Task: estimate the GGA-PBEsol result for trigonal Na2BeSnP2 in P3m1 (cell parameters taken from Na2BeGeP2).
Answer: mean nearest-neighbour distance 2.510 angstrom and average distance from the Sn site to its 3 nearest neighbors 2.515 angstrom

Q: What does r²SCAN give for LuNbSe4 in C2/c?
A: The density ρ is 6.670 g/cc, the mean nearest-neighbour distance is 2.569 angstrom, the unit cell dimension a is 8.076 angstrom, the unit-cell edge length b is 14.02 angstrom, the c lattice constant is 6.410 angstrom and the cell angle beta (conventional cell) is 126.8 deg.

Task: estimate the r2SCAN+D3(BJ) result for triclinic C6H8O4 in P-1.
Answer: E_form -0.49 eV atom⁻¹

Task: estimate the HSE result for tetragonal ordered Mg0.125Zn0.875S in I-42m.
Answer: calculated lowest direct bandgap 3.501 eV